1. Ne (neon) (#229), +3% biaxial strain in the (001) plane: HSE06+D3 average electron effective mass 0.76 m_0 [observed: unstrained Ne (solid, Fm-3m): electron mass 0.5 m_e (from Wannier series of CH3I impurity, impurity exciton spectra)]
2. MoFe$_{5}$ (#189): DFT (LDA) magnetization M 0.00 Bohr magnetons per atom